Within the Bethe-Salpeter equation (on r²SCAN's bands), PaNaO₃ (No. 167) (gap: G0W0) is found to have a S_1 exciton binding energy (BSE) of 0.917 eV, an energy of the first bright exciton relative to the lowest singlet exciton of 683 meV, an energy spacing from the lowest singlet exciton (S_1) to the first nondark one of 345 meV and an exciton singlet–triplet splitting of 234.5 meV.
Within the Bethe-Salpeter equation (on r²SCAN's bands), NdOF (F-43m) is found to have a S_1 exciton binding energy (BSE) of 1.235 eV, an energy of the first bright exciton relative to the lowest singlet exciton of 99 meV, an energy spacing from the lowest singlet exciton (S_1) to the first nondark one of 99 meV, a total oscillator strength of the lowest bright exciton of 5.87 per nm³, a polarization-maximized oscillator strength of the lowest bright excitonic transition of 5.9 per nm³ and an exciton singlet–triplet splitting of 158.1 meV.
Within the Bethe-Salpeter equation (on r²SCAN's bands), Mg4(NO3)(OH)5F2 (P1) is found to have a S_1 exciton binding energy (BSE) of 4.641 eV, an energy spacing from the lowest singlet exciton (S_1) to the first nondark one of 2927 meV and an exciton singlet–triplet splitting of 460.0 meV.
TiNiBa₂O₅ (No. 123) was studied in the Bethe-Salpeter equation (on r²SCAN's bands), where its S_1 exciton binding energy (BSE) equals 0.682 eV, its energy spacing from the lowest singlet exciton (S_1) to the first nondark one equals 682 meV and its exciton singlet–triplet splitting equals 619.8 meV.
Al₄Ga₂MgSiN₈ (No. 6) was studied in the Bethe-Salpeter equation (on r²SCAN's bands), where its S_1 exciton binding energy (BSE) equals 0.219 eV.
Within the Bethe-Salpeter equation (on r²SCAN's bands), V₂PdNa₂O₇ (No. 15) is found to have a S_1 exciton binding energy (BSE) of 1.027 eV, an energy of the first bright exciton relative to the lowest singlet exciton of 973 meV, an energy spacing from the lowest singlet exciton (S_1) to the first nondark one of 669 meV, a total oscillator strength of the lowest bright exciton of 0.22 per nm³, a polarization-maximized oscillator strength of the lowest bright excitonic transition of 0.7 per nm³ and an exciton singlet–triplet splitting of 415.0 meV.
Within the Bethe-Salpeter equation (on r²SCAN's bands), tetragonal BaO2 (I4/mmm) is found to have a S_1 exciton binding energy (BSE) of 0.628 eV, an exciton singlet–triplet splitting of 984.4 meV, a polarization-maximized oscillator strength of the lowest bright excitonic transition of 0.4 per nm³, a total oscillator strength of the lowest bright exciton of 0.25 per nm³, an energy spacing from the lowest singlet exciton (S_1) to the first nondark one of 45 meV and an E(first bright exciton) − E(S_1) of 45 meV.
Within the Bethe-Salpeter equation (on r²SCAN's bands), SnZnO₂ (No. 29) (gap: G0W0) is found to have a S_1 exciton binding energy (BSE) of 0.259 eV, an energy of the first bright exciton relative to the lowest singlet exciton of 0.000 meV, an energy spacing from the lowest singlet exciton (S_1) to the first nondark one of 0.000 meV, a total oscillator strength of the lowest bright exciton of 1.15 per nm³, a polarization-maximized oscillator strength of the lowest bright excitonic transition of 3.5 per nm³ and an exciton singlet–triplet splitting of 77.7 meV.
Cu₂BaO₄ (No. 65) was studied in the Bethe-Salpeter equation (on r²SCAN's bands), where its S_1 exciton binding energy (BSE) equals 1.394 eV, its energy of the first bright exciton relative to the lowest singlet exciton equals 1229 meV, its energy spacing from the lowest singlet exciton (S_1) to the first nondark one equals 442 meV, its total oscillator strength of the lowest bright exciton equals 0.17 per nm³, its polarization-maximized oscillator strength of the lowest bright excitonic transition equals 0.5 per nm³ and its exciton singlet–triplet splitting equals 600.8 meV.
Within the Bethe-Salpeter equation (on r²SCAN's bands), B₄P₄H₁₆F₄ (No. 1) is found to have a S_1 exciton binding energy (BSE) of 1.616 eV, an exciton singlet–triplet splitting of 598.8 meV, a polarization-maximized oscillator strength of the lowest bright excitonic transition of 12.7 per nm³, a total oscillator strength of the lowest bright exciton of 4.22 per nm³, an energy spacing from the lowest singlet exciton (S_1) to the first nondark one of 0.000 meV and an energy of the first bright exciton relative to the lowest singlet exciton of 0.000 meV.
Within the Bethe-Salpeter equation (on r²SCAN's bands), AlCaGeCl₇ (No. 143) (gap: G0W0) is found to have a S_1 exciton binding energy (BSE) of 2.023 eV, an energy of the first bright exciton relative to the lowest singlet exciton of 0.000 meV, an energy spacing from the lowest singlet exciton (S_1) to the first nondark one of 0.000 meV, a total oscillator strength of the lowest bright exciton of 1.53 per nm³, a polarization-maximized oscillator strength of the lowest bright excitonic transition of 2.3 per nm³ and an exciton singlet–triplet splitting of 1226.1 meV.
Within the Bethe-Salpeter equation (on r²SCAN's bands), ZnSe₂O₅ (No. 15) is found to have a S_1 exciton binding energy (BSE) of 1.059 eV, an energy of the first bright exciton relative to the lowest singlet exciton of 0.000 meV, an energy spacing from the lowest singlet exciton (S_1) to the first nondark one of 0.000 meV, a total oscillator strength of the lowest bright exciton of 2.47 per nm³, a polarization-maximized oscillator strength of the lowest bright excitonic transition of 7.4 per nm³ and an exciton singlet–triplet splitting of 494.2 meV.
Within the Bethe-Salpeter equation (on r²SCAN's bands), Hf₅NiBa₆O₁₈ (No. 166) is found to have a S_1 exciton binding energy (BSE) of 1.821 eV, an energy of the first bright exciton relative to the lowest singlet exciton of 1085 meV, an energy spacing from the lowest singlet exciton (S_1) to the first nondark one of 1085 meV and an exciton singlet–triplet splitting of 494.2 meV.
matlockite-type NdOCl was studied in the Bethe-Salpeter equation (on r²SCAN's bands), where its S_1 exciton binding energy (BSE) equals 0.368 eV, its energy of the first bright exciton relative to the lowest singlet exciton equals 146 meV, its energy spacing from the lowest singlet exciton (S_1) to the first nondark one equals 146 meV, its total oscillator strength of the lowest bright exciton equals 0.70 per nm³, its polarization-maximized oscillator strength of the lowest bright excitonic transition equals 1.0 per nm³ and its exciton singlet–triplet splitting equals 36.7 meV.
Within the Bethe-Salpeter equation (on r²SCAN's bands), BeAg₂SiO₄ (No. 82) is found to have a S_1 exciton binding energy (BSE) of 0.482 eV and an energy spacing from the lowest singlet exciton (S_1) to the first nondark one of 0.000 meV.
Within the Bethe-Salpeter equation (on r²SCAN's bands), Li3NbO4 (I-43m) (gap: G0W0) is found to have a S_1 exciton binding energy (BSE) of 1.304 eV, an energy of the first bright exciton relative to the lowest singlet exciton of 359 meV, an energy spacing from the lowest singlet exciton (S_1) to the first nondark one of 26 meV and an exciton singlet–triplet splitting of 458.0 meV.
Within the Bethe-Salpeter equation (on r²SCAN's bands), Se₆O₁₁F₂ (No. 5) is found to have a S_1 exciton binding energy (BSE) of 1.463 eV, an energy of the first bright exciton relative to the lowest singlet exciton of 0.000 meV, an energy spacing from the lowest singlet exciton (S_1) to the first nondark one of 0.000 meV and an exciton singlet–triplet splitting of 638.1 meV.
RaBr₂ (No. 225) (gap: G0W0) was studied in the Bethe-Salpeter equation (on r²SCAN's bands), where its S_1 exciton binding energy (BSE) equals 0.553 eV, its energy of the first bright exciton relative to the lowest singlet exciton equals 0.000 meV, its energy spacing from the lowest singlet exciton (S_1) to the first nondark one equals 0.000 meV, its total oscillator strength of the lowest bright exciton equals 7.69 per nm³, its polarization-maximized oscillator strength of the lowest bright excitonic transition equals 7.7 per nm³ and its exciton singlet–triplet splitting equals 106.8 meV.
YScO2(O2) (Cm) was studied in the Bethe-Salpeter equation (on r²SCAN's bands), where its S_1 exciton binding energy (BSE) equals 1.253 eV, its exciton singlet–triplet splitting equals 960.1 meV, its polarization-maximized oscillator strength of the lowest bright excitonic transition equals 0.7 per nm³, its total oscillator strength of the lowest bright exciton equals 0.23 per nm³, its energy spacing from the lowest singlet exciton (S_1) to the first nondark one equals 0.000 meV and its energy of the first bright exciton relative to the lowest singlet exciton equals 0.000 meV.
B₃ON₂F (No. 62) was studied in the Bethe-Salpeter equation (on r²SCAN's bands), where its S_1 exciton binding energy (BSE) equals 1.360 eV, its exciton singlet–triplet splitting equals 164.6 meV, its polarization-maximized oscillator strength of the lowest bright excitonic transition equals 20.7 per nm³, its total oscillator strength of the lowest bright exciton equals 6.91 per nm³, its energy spacing from the lowest singlet exciton (S_1) to the first nondark one equals 65 meV and its energy of the first bright exciton relative to the lowest singlet exciton equals 65 meV.
tetragonal NaBH₄ (No. 137) was studied in the Bethe-Salpeter equation (on r²SCAN's bands), where its S_1 exciton binding energy (BSE) equals 1.339 eV, its energy of the first bright exciton relative to the lowest singlet exciton equals 265 meV, its energy spacing from the lowest singlet exciton (S_1) to the first nondark one equals 265 meV, its total oscillator strength of the lowest bright exciton equals 10.69 per nm³, its polarization-maximized oscillator strength of the lowest bright excitonic transition equals 16.0 per nm³ and its exciton singlet–triplet splitting equals 422.8 meV.
Si3F10 (P1) was studied in the Bethe-Salpeter equation (on r²SCAN's bands), where its S_1 exciton binding energy (BSE) equals 2.019 eV, its energy of the first bright exciton relative to the lowest singlet exciton equals 0.000 meV, its energy spacing from the lowest singlet exciton (S_1) to the first nondark one equals 0.000 meV, its total oscillator strength of the lowest bright exciton equals 0.96 per nm³, its polarization-maximized oscillator strength of the lowest bright excitonic transition equals 2.9 per nm³ and its exciton singlet–triplet splitting equals 401.3 meV.